DFT results

bare TiC(100), ordered monolayer of the phosphonic acid C12H27O3P (R-PO(OH)2 → RPO3H* + ½ H2, R = dodecyl), 3.06 molecules per nm², 2 per cell by rev-vdW-DF2 (remark: this kind of calculation missed its lab check; such tilts were far too large) => mean tilt of the tails from the surface normal 58 degrees
bare (110)-oriented tungsten surface, ordered monolayer of the phosphonic acid C18H39O3P (R-PO(OH)2 → RPO3H* + ½ H2, R = octadecyl), coverage 4.04 molecules nm⁻², 2 per surface cell by rev-vdW-DF2 (remark: this kind of calculation missed its lab check; such tilts were far too large) => mean tilt of the tails from the surface normal 44.5 degrees
bare tetragonal SrTiO3(001), SrO-ended, ordered monolayer of the phosphonic acid C12H27O3P (R-PO(OH)2 → RPO3H* + H*, R = dodecyl, H* on a surface anion), coverage 2.2 molecules nm⁻², 2 per surface cell by rev-vdW-DF2 (remark: this kind of calculation missed its lab check; such tilts were far too large; protons moved, so the layer isn't quite the equation's product; includes a rearrangement of the surface) => mean tilt of the tails from the surface normal 67 degrees
bare TiO2(110) in the rutile structure, ordered monolayer of the carboxylic acid C5H10O2 (R-COOH → RCOO* + H*, R = butyl, H* on a surface anion), coverage 5.23 molecules nm⁻², 2 per surface cell by rev-vdW-DF2 (remark: this kind of calculation missed its lab check; sensitive to the slab's thickness; such tilts were far too large; not every molecule is bonded to the surface; protons moved, so the layer isn't quite the equation's product) => mean tilt of the tails from the surface normal 33.5 degrees
bare SnO2(110) in the rutile structure, ordered monolayer of the amine C18H39N (R-NH2 → RNH2*, R = octadecyl), coverage 3.11 molecules nm⁻², 2 per surface cell by rev-vdW-DF2 (remark: this kind of calculation missed its lab check; sensitive to the slab's thickness; such tilts were far too large) => mean tilt of the tails from the surface normal 59 degrees
hydrogen-terminated germanium (111) surface with a single hydrogen atom on every outermost germanium atom, ordered monolayer of the alkene C20H40 (Ge-H* + R-CH=CH2 → Ge-CH2CH2R*, R = octadecyl), coverage 4.81 molecules nm⁻², 2 per surface cell by rev-vdW-DF2 (remark: this kind of calculation missed its lab check; such tilts were far too large) => mean tilt of the tails from the surface normal 34 degrees
bare (10-10)-oriented ruthenium surface, ordered monolayer of the amine C6H7N (R-NH2 → RNH2*, R = phenyl), coverage 3.49 molecules nm⁻², 2 per surface cell by rev-vdW-DF2 (remark: this kind of calculation missed its lab check; such tilts were far too large; a ring has leant over, and binds through its carbons) => mean tilt of the tails from the surface normal 65 degrees
adsorbate-free β-phase Mo2N(001), ordered monolayer of the amine C18H39N (R-NH2 → RNH2*, R = octadecyl), coverage 3.69 molecules nm⁻², 2 per surface cell by rev-vdW-DF2 (remark: this kind of calculation missed its lab check; r2SCAN+rVV10's magnetism here may be an artefact; such tilts were far too large) => mean tilt of the tails from the surface normal 52 degrees
bare (100)-oriented copper surface, ordered monolayer of the thiol C6HF5S (R-SH → RS* + ½ H2, R = pentafluorophenyl), coverage 3.94 molecules nm⁻², 2 per surface cell by rev-vdW-DF2 (remark: this kind of calculation missed its lab check; without the metal adatoms that real thiolates bind; such tilts were far too large) => mean tilt of the tails from the surface normal 3 degrees
bare α-Al2O3(1-102) slab, ordered monolayer of the carboxylic acid C11H5F17O2 (R-COOH → RCOO* + H*, R = 1H,1H,2H,2H-perfluorodecyl, H* on a surface anion), coverage 3.08 molecules nm⁻², 3 per surface cell by rev-vdW-DF2 (remark: this kind of calculation missed its lab check; such tilts were far too large) => mean tilt of the tails from the surface normal 39 degrees
bare Ir(111), ordered monolayer of the phosphonic acid C6H7O3P (R-PO(OH)2 → RPO3H* + ½ H2, R = phenyl), 4.49 molecules per nm², 2 per cell by rev-vdW-DF2 (remark: this kind of calculation missed its lab check; such tilts were far too large) => mean tilt of the tails from the surface normal 18.5 degrees
clean (100) facet of MgO, ordered monolayer of the alcohol C10H5F17O (R-OH → RO* + H*, R = 1H,1H,2H,2H-perfluorodecyl, H* on a surface anion), coverage 3.25 molecules nm⁻², 2 per surface cell by rev-vdW-DF2 (remark: this kind of calculation missed its lab check; such tilts were far too large; protons moved, so the layer isn't quite the equation's product) => mean tilt of the tails from the surface normal 33.5 degrees
clean (110) facet of RuO2, ordered monolayer of the thiol C18H38S (R-SH → RS* + H*, R = octadecyl, H* on a surface anion), coverage 3.4 molecules nm⁻², 2 per surface cell by rev-vdW-DF2 (remark: this kind of calculation missed its lab check; r2SCAN+rVV10's magnetism here may be an artefact; such tilts were far too large; without spin, though the layer may be magnetic) => mean tilt of the tails from the surface normal 53 degrees